Calculated properties

- the reaction Ta(CH3)3Cl2* → Ta(CH2)(CH3)2Cl2* + H* on Al-terminated Al3Ta(110) precovered with 17.9 Ta per nm², 1.4 nm² cell: RPBE//rev-vdW-DF2 (remark: it may split as it lands) Ea from the adsorbed reactant 0.24 eV
- the reaction Ir(acac)(CO)2* → Ir(CO)2* + acac* on Ir(111) precovered with 6.2 CH3 per nm², 1.61 nm² cell, acac: acetylacetonate: r2SCAN+rVV10//rev-vdW-DF2 (remark: the same calculation in rev-vdW-DF2 missed its lab check on clean surfaces' barriers; DFT didn't follow the whole path) Ea from the adsorbed reactant 1.85 eV, transition-state energy referenced to the vapour-phase reactant -0.51 eV, transition-state energy relative to that on the clean surface, both referenced to the gas phase 1.89 eV
- process Hf(NH2)I3(a) → Hf(HI)(NH)I2(a) at the Hf/N-terminated HfN(100) surface: r2SCAN+rVV10//rev-vdW-DF2 (remark: the same calculation in rev-vdW-DF2 missed its lab check) Ea from the adsorbed reactant 2.94 eV
- reaction Mo((CH3)3CN)2(N(CH3)2)2* → Mo((CH3)3CN)(N(CH3)2)2* + (CH3)3CN* on Mo(321) precovered with 1.8 (CH3)3CN per nm², 1.67 nm² cell: r2SCAN+rVV10//rev-vdW-DF2 (remark: the same calculation in rev-vdW-DF2 missed its lab check on clean surfaces' barriers; it may split as it lands) Ea from the adsorbed reactant 0.63 eV
- reaction Al(N(CH3)2)2* → Al(N(CH3)2)* + N(CH3)2* on Al/Rh-terminated RhAl(110) precovered with 11.9 Al per nm², 1.01 nm² cell: RPBE//rev-vdW-DF2 Ea from the adsorbed reactant 1.00 eV, reverse barrier referenced to the products adsorbed separately 1.11 eV, transition-state energy relative to that on the clean surface, both referenced to the gas phase 0.39 eV
- splitting of chemisorbed SiFN(CH3)2 into adsorbed SiN(CH3)2 and a fluorine adatom on Si-terminated Mo5Si3(110): r2SCAN+rVV10//rev-vdW-DF2 (remark: the same calculation in rev-vdW-DF2 missed its lab check) Ea from the adsorbed reactant 0.78 eV
- Al(CH3)2Cl* → Al(CH3)Cl* + CH3* on Rh(100): rev-vdW-DF2 (remark: this method missed its lab check; it probably has a faster way to split; the saddle is mainly another motion than the bond's breaking) Ea from the adsorbed reactant 0.01 eV, transition-state energy referenced to the vapour-phase reactant -2.23 eV
- reaction Sc(Me-amd)Cp2* → Sc(CH3NC(CH3)NCH2)Cp2* + H* on Sc/Si-terminated ScSi(010) (axes c < a < b), Me-amd: N,N'-dimethylacetamidinate: rev-vdW-DF2 (remark: this method missed its lab check; an adsorbate's ring lies on the surface, and has nearly left its metal; further bonds break past the saddle) Ea from the adsorbed reactant 1.04 eV
- the reaction SiCl4* → SiCl3* + Cl* on Si-terminated C54-TiSi2(111) precovered with 8.8 CH3 per nm², 1.36 nm² cell: optB88-vdW//rev-vdW-DF2 (remark: the same calculation in rev-vdW-DF2 missed its lab check on clean surfaces' barriers; the surface itself rearranges; may include a further rebuilding of the surface; the barrier may be too low, as DFT didn't follow the whole path) Ea from the adsorbed reactant 1.64 eV, transition-state energy referenced to the vapour-phase reactant 1.15 eV
- reaction Al(EtCp)I2* → Al(EtCp)I* + I* on Al/Ir-terminated IrAl(110): rev-vdW-DF2 (remark: this method missed its lab check; an adsorbate's ring lies on the surface, and has nearly left its metal; DFT didn't follow the whole path) Ea from the adsorbed reactant 0.03 eV
- elementary step CH3NCH* → CH2NCH* + H* on the Al/Cu-terminated η2-CuAl(001) surface, with cell axes ordered b < c < a: rev-vdW-DF2 (remark: this method missed its lab check; the barrier may be too low, as DFT didn't follow the whole path) Ea from the adsorbed reactant 1.12 eV
- reaction Ru(hfac)2(CO)2* → Ru(hfac)(CO)2* + hfac* on Ru(0001) precovered with 3.8 NH per nm², 1.59 nm² cell, hfac: hexafluoroacetylacetonate: optB88-vdW//rev-vdW-DF2 (remark: the same calculation in rev-vdW-DF2 missed its lab check on clean surfaces' barriers; DFT didn't follow the whole path) Ea from the adsorbed reactant 0.73 eV
- reaction Al(iPr-amd)Cl* → AlCl* + iPr-amd* on Al-terminated Ni2Al3(10-11), iPr-amd: N,N'-diisopropylacetamidinate: optB88-vdW//rev-vdW-DF2 (remark: the same calculation in rev-vdW-DF2 missed its lab check) Ea from the adsorbed reactant 1.19 eV
- dissociation of adsorbed Al(CH3CH(CH2)CH3)2F into adsorbed Al(CH3CH(CH2)CH3)2 and F on Al-terminated NiAl(100): r2SCAN+rVV10//rev-vdW-DF2 (remark: the same calculation in rev-vdW-DF2 missed its lab check) Ea from the adsorbed reactant 0.60 eV, transition-state energy referenced to the vapour-phase reactant -2.05 eV
- fragmentation Ta(CH3)2(NH2)Cl2(a) → Ta(CH3)(NH2)Cl2(a) + CH3(a) on (10-11)-oriented ε-TaN with nitrogen termination: rev-vdW-DF2 (remark: this method missed its lab check; a bond is so stretched that an adsorbate may be little more than its pieces) Ea from the adsorbed reactant 0.22 eV
- the reaction SiHCl3* → SiHCl2* + Cl* on Si-terminated IrSi(011) (axes b < a < c) precovered with 7.6 Si per nm², 1.57 nm² cell: rev-vdW-DF2 (remark: this method missed its lab check on clean surfaces' barriers; the saddle is mainly another motion than the bond's breaking) Ea from the adsorbed reactant 0.37 eV, transition-state energy referenced to the vapour-phase reactant -0.09 eV
- reaction Cu(P(CH3)3)(acac)* → Cu(CH3C(O)CHC(CH2)O)(P(CH3)3)* + H* on Cu(111), acac: acetylacetonate: r2SCAN+rVV10//rev-vdW-DF2 (remark: the same calculation in rev-vdW-DF2 missed its lab check) Ea from the adsorbed reactant 0.91 eV, transition-state energy referenced to the vapour-phase reactant -1.42 eV
- the reaction NHN* → N2* + H* on Pt(111): RPBE//rev-vdW-DF2 (remark: the saddle is mainly another motion than the bond's breaking) Ea from the adsorbed reactant 0.59 eV
- the reaction AlH(CH3)2* → AlH(CH3)* + CH3* on Al-terminated Al3Ti(110) precovered with 6.4 I per nm², 1.4 nm² cell: rev-vdW-DF2 (remark: this method missed its lab check on clean surfaces' barriers; the surface itself rearranges; the layer rearranges into a lower form than its reference; an adsorbed state may be short-lived; the layer has a lower arrangement that the search missed; counts from the reactant's rearranged layer) Ea from the adsorbed reactant 0.54 eV
- SiHCl3* → SiCl3* + H* step on Si-terminated Mo3Si(110) at a N(CH3)2 precoverage of 3.7 nm⁻², 1.35 nm² cell: rev-vdW-DF2 (remark: this method missed its lab check on clean surfaces' barriers; the layer rearranges into a higher form than its reference, and a lower one may exist; the search may have missed a lower arrangement of the layer) Ea from the adsorbed reactant 0.61 eV
- Al(N(CH3)2)3* → Al(N(CH3)2)2* + N(CH3)2* on the mixed Al/Sc-terminated (111) surface of Al3Sc with 7.9 Br/nm² preadsorbed, 2.03 nm² cell: RPBE//rev-vdW-DF2 (remark: the surface itself rearranges; the layer rearranges into a higher form than its reference, and a lower one may exist; only an estimate, as no saddle converged; the reactant is unbound in this method, so this means little) Ea from the adsorbed reactant 2.81 eV
- reaction AlH(CH3)2* → Al(CH3)2* + H* on Al-terminated RuAl(100) precovered with 1.9 tmm per nm², 1.07 nm² cell, tmm: trimethylenemethane: rev-vdW-DF2 (remark: this method missed its lab check on clean surfaces' barriers) Ea from the adsorbed reactant 1.44 eV, reverse barrier referenced to the products adsorbed separately 0.66 eV, transition-state energy referenced to the vapour-phase reactant -0.56 eV, transition-state energy relative to that on the clean surface, both referenced to the gas phase 0.35 eV
- the reaction SiCl3F* → SiCl2F* + Cl* on Ni/Si-terminated NiSi(010) (axes b < a < c): optB88-vdW//rev-vdW-DF2 (remark: the same calculation in rev-vdW-DF2 missed its lab check) Ea from the adsorbed reactant 0.64 eV, transition-state energy referenced to the vapour-phase reactant 0.16 eV
- the reaction Ti(CH3)Cl3* → Ti(CH2)Cl3* + H* on Al-terminated γ-TiAl(110) precovered with 8.8 CH3 per nm², 1.37 nm² cell: RPBE//rev-vdW-DF2 (remark: the surface itself rearranges; the layer has a lower arrangement that the search missed; the search may have missed a lower arrangement of the layer; may include a further rebuilding of the surface; the layer is metastable; only an estimate, as no saddle converged; the reactant is unbound in this method, so this means little) Ea from the adsorbed reactant 1.29 eV
- loss of CO from adsorbed Ni(CO)4, giving Ni(CO)3* and CO*, on Si-terminated NiSi2(111) already carrying 5.2 CO per nm², 1.15 nm² cell: r2SCAN+rVV10//rev-vdW-DF2 (remark: the same calculation in rev-vdW-DF2 missed its lab check on clean surfaces' barriers; the surface itself rearranges) Ea from the adsorbed reactant 0.53 eV, transition-state energy relative to that on the clean surface, both referenced to the gas phase -0.04 eV
- surface reaction CH3CHCH3_ads → CH3CCH3_ads + H_ads on tetragonal MoSi2(110) terminated by both Mo and Si atoms: r2SCAN+rVV10//rev-vdW-DF2 (remark: the same calculation in rev-vdW-DF2 missed its lab check) Ea from the adsorbed reactant 0.81 eV
- the reaction H2* → 2 H* on Si-terminated PtSi(011) (axes b < a < c) precovered with 5.1 H per nm², 1.58 nm² cell: r2SCAN+rVV10//rev-vdW-DF2 (remark: the same calculation in rev-vdW-DF2 missed its lab check on clean surfaces' barriers) Ea from the adsorbed reactant 0.66 eV, reverse barrier referenced to the products adsorbed separately 0.61 eV, transition-state energy referenced to the vapour-phase reactant 0.60 eV, transition-state energy relative to that on the clean surface, both referenced to the gas phase 0.34 eV
- the reaction Al(N(CH3)2)2* → Al(N(CH3)2)* + N(CH3)2* on Al-terminated D023-ZrAl3(110): optB88-vdW//rev-vdW-DF2 (remark: the same calculation in rev-vdW-DF2 missed its lab check) Ea from the adsorbed reactant 0.87 eV
- Si3H8* → SiH3SiH2SiH2* + H* on the Ni-terminated (100) surface of δ-Ni2Si (b < a < c setting) with 2.9 CH2CHCH2/nm² preadsorbed, 1.05 nm² cell: RPBE//rev-vdW-DF2 (remark: the layer rearranges into a higher form than its reference, and a lower one may exist; an adsorbate has partly split; it may split as it lands) Ea from the adsorbed reactant 0.37 eV
- Si3H8* → SiH3SiH2SiH2* + H* on Si-terminated HfSi(210) (b < c < a): RPBE//rev-vdW-DF2 (remark: an adsorbate has partly split) Ea from the adsorbed reactant 0.27 eV
- reaction SiH4* → SiH3* + H* on Si-terminated tetragonal WSi2(112) precovered with 4.8 CH3 per nm², 1.24 nm² cell: rev-vdW-DF2 (remark: this method missed its lab check on clean surfaces' barriers; the saddle is mainly another motion than the bond's breaking) Ea from the adsorbed reactant 0.76 eV, reverse barrier referenced to the products adsorbed separately 1.05 eV, transition-state energy referenced to the vapour-phase reactant 0.58 eV
- decomposition of SiHCl3* to SiHCl2* + Cl* over silicon-terminated TaSi2(10-12) with preadsorbed iodine (6.5 atoms/nm²), 1.53 nm² cell: rev-vdW-DF2 (remark: this method missed its lab check on clean surfaces' barriers; the surface itself rearranges; an adsorbed state may be short-lived; the layer rearranges into a higher form than its reference, and a lower one may exist; the search may have missed a lower arrangement of the layer) Ea from the adsorbed reactant 2.78 eV